Calculated properties

According to dielectric-dependent range-separated hybrid r²SCAN, Ag on Se's site in free-standing monolayer 2H-MoSe2 has a stable charge state at midgap Fermi level of 0.00 e, an upper end of the range of stable charges of 1 e and a q_min (stable charge states) of -1 e.

According to DFT-r2SCAN, an O atom (bonded to 1 In, 1 Ga and 1 Zn; 3.51 Å from the defect) at an O vacancy (charge 0; the missing O was bonded to 1 In, 1 Ga and 1 Zn; nearest metals In at 1.6 Å, Ga at 1.6 Å, Zn at 2.7 Å, Zn at 3.1 Å and Ga at 3.4 Å) in amorphous InGaZnO4 (remark: such values missed their lab check; a learned potential made the glass) has a nuclear quadrupole coupling constant C_Q of ¹⁷O of 5.44 MHz and a quadrupolar asymmetry of 0.43.

According to r²SCAN-D4//ωB97X-D3(BJ), the gas-phase dissociative electron attachment e⁻ + InMe(OiPr) → In(OiPr)⁻ + CH3 (remark: not checked against measurements) has a thermochemical threshold Eth(0 K) of 0.30 eV.

According to DFT-r2SCAN, BaNb7O9 (P4/mmm) (relaxed using the r2SCAN functional) has an average carrier speed at the Fermi level of 4.80 ×10⁵ m/s.

At the rev-vdW-DF2 level, the reaction Ir(cyclo[C(CHCH3)CHCHCHCH])(cod)* → Ir(cod)* + cyclo[C(CHCH3)CHCHCHCH]* on Al/Ir-terminated IrAl(110) (cod: 1,5-cyclooctadiene) shows a r(Ir···C) of the scissile bond in the transition structure of 2.79 Å, a rigid-slab imaginary frequency at the first-order saddle point, given as a positive number of 27 cm^-1, a q_Bader(ads) at the TS of -1.22 e and a change in forward activation energy on including zero-point energy of -0.04 eV.

At the PBE0-D3(BJ) level, gaseous XeF2 shows a magnitude of the dipole moment of 0.00 D, a highest occupied molecular orbital eigenvalue, ε_HOMO of -9.86 eV, a theoretical H-L gap of 6.95 eV, a ZPE of 9.2 kJ/mol, a standard molar entropy S°_m(298 K) of 259 J/(mol K) and a calculated harmonic wavenumber of the strongest IR absorption band of 568 cm^-1.

According to optB88-vdW//rev-vdW-DF2, Si2Cl6 adsorbed on Si-terminated IrSi(011) (axes b < a < c) (remark: the same calculation in rev-vdW-DF2 missed its lab check) has an energy of adsorption (negative = exothermic) of -0.72 eV and a formation energy (gas-phase references: HCl, SiH4, H2) of -5.63 eV.

According to r²SCAN with semicore states, an O atom (bonded to 4 In at 2.14 to 2.23 Å) (the lower in coupling of 2 such) in In2O3 (amorphous) (pristine structure from quench run 3) (remark: such values missed their lab check; a learned potential made the glass) has a nuclear quadrupole coupling constant C_Q of ¹⁷O of -1.77 MHz.